First-principles data

LaPSY(11-20) slab (R3m), 10.1 Å slab
functional: MACE-MPA-0 (machine-learned potential)
surface energy γ: 1.15 J/m2

TiO2 (titania) (Pnma), (001)-oriented surface, 4.5 Å slab
functional: r2SCAN meta-GGA
surface energy γ: 0.87 J/m2
experimental value: TiO2 (rutile, P42/mnm): mean surface energy = 2.2 J/m² (calorimetry)

IPtSr2(001) slab (P21/m), 9.0 Å slab
functional: r2SCAN meta-GGA
surface energy γ: 0.19 J/m2

TiCo6Sn6 (P6/mmm), (10-11) surface, 4.0 Å film
functional: r2SCAN meta-GGA
remark: doubtful
surface energy γ: 0.95 J/m2

HfTiAuN (Cmcm), (001) surface, 4.3 Å film
functional: PET-MAD-S 1.6 (machine-learned potential)
surface energy γ: 1.79 J/m2

Sc2InN3 (C2/c), (010) surface, 9.6 Å film
functional: CHGNet 0.3.0 (machine-learned potential)
surface energy γ: 0.95 J/m2

orthorhombic CrEuO3(001) slab, 8.0 Å slab
functional: r2SCAN meta-GGA
remark: not the ground state; doubtful: a label or description may not fit the structure that was computed
surface energy γ: 1.43 J/m2

Ti2Mo (I4/mmm), (001) surface, 14.1 Å film
functional: EAM (force field)
surface energy γ: 1.43 J/m2

CuHf2Si4(001) slab (Cmcm), 3.6 Å slab
functional: DFT (PBEsol)
surface energy γ: 1.93 J/m2

ordered CdSe0.5Te0.5(100) slab (P4/nmm), 8.3 Å slab
functional: DFT (PBEsol)
surface energy γ: 0.18 J/m2

CuGePSe(11-20) slab (R3m), 5.8 Å slab
functional: r2SCAN+SOC
remark: doubtful: it includes the strain energy of another functional's geometry
surface energy γ: 0.62 J/m2

AgCs2CuO4(010) slab (Amm2), 5.2 Å slab
functional: SevenNet-0 (machine-learned potential)
surface energy γ: 0.13 J/m2

Ni6Ta7(10-11) slab (R-3m), 12.5 Å slab
functional: DFT (PBEsol)
surface energy γ: 3.08 J/m2

AgAu5Pd6(001) slab (P2/m), 13.7 Å slab
functional: r2SCAN meta-GGA
surface energy γ: 1.20 J/m2

Pd5Ag (P4/mmm), (101) surface, 10.7 Å film
functional: DFT-LDA
remark: doubtful: it includes the strain energy of another functional's geometry
surface energy γ: 1.95 J/m2

RbCaCl3 (P4/mbm), (101) surface, 4.4 Å film
functional: PET-MAD-S 1.6 (machine-learned potential)
surface energy γ: 0.23 J/m2

B2Ba2MgS6(100) slab (C2/m), 5.0 Å slab
functional: PET-MAD-S 1.6 (machine-learned potential)
surface energy γ: 0.53 J/m2

GeHgRb2Se4(100) slab (I-4), 7.7 Å slab
functional: HSE06 hybrid DFT
surface energy γ: 0.14 J/m2

YPtGa4 (Cmcm), (110) surface, 4.1 Å film
functional: DFT (PBEsol)
surface energy γ: 1.23 J/m2

In3Ir(100) slab (Pnma), 3.7 Å slab
functional: HSEsol
remark: doubtful: it includes the strain energy of another functional's geometry
surface energy γ: 0.93 J/m2

D019 InNi3(0001) slab, 10.4 Å slab
functional: HSE06 hybrid DFT
remark: doubtful: it includes the strain energy of another functional's geometry
surface energy γ: 0.99 J/m2

AsLaPdRhSb(100) slab (P4/nmm), 4.5 Å slab
functional: r2SCAN+SOC
remark: doubtful: it includes the strain energy of another functional's geometry
surface energy γ: 0.92 J/m2

anti-CdCl2-type diyttrium carbide(11-20) slab, 8.9 Å slab
functional: r2SCAN meta-GGA
surface energy γ: 1.43 J/m2

Cu2HgS4Si(100) slab (I-42m), 10.8 Å slab
functional: r2SCAN meta-GGA
surface energy γ: 0.71 J/m2

CaCu3Mg3(0001) slab (P63/m), 10.6 Å slab
functional: HSE03
remark: doubtful: it includes the strain energy of another functional's geometry
surface energy γ: 0.83 J/m2

PtB (I4/mmm), (100) surface, 3.8 Å film
functional: DFT (PBEsol)
surface energy γ: 2.07 J/m2

Cu2InRh(100) slab (I-4m2), 5.8 Å slab
functional: MACE-MPA-0 (machine-learned potential)
surface energy γ: 1.20 J/m2

FrVTe2 (C2/c), (001) surface, 11.3 Å film
functional: DFT (PBEsol)
surface energy γ: 0.43 J/m2

AuSbSn3(001) slab (P21/c), 17.8 Å slab
functional: PBEsol+D3(BJ)
remark: doubtful: it includes the strain energy of another functional's geometry
surface energy γ: 0.68 J/m2

InLi2SbSe4(100) slab (I-4m2), 5.6 Å slab
functional: PET-MAD-S 1.6 (machine-learned potential)
surface energy γ: 0.15 J/m2

LaRuSi2 (P21/m), (010) surface, 8.2 Å film
functional: HSE06 hybrid DFT
remark: doubtful: it includes the strain energy of another functional's geometry
surface energy γ: 1.54 J/m2

Ge2HfNi2(100) slab (P4/nmm), 7.5 Å slab
functional: HSE06 hybrid DFT
remark: doubtful: it includes the strain energy of another functional's geometry
surface energy γ: 1.68 J/m2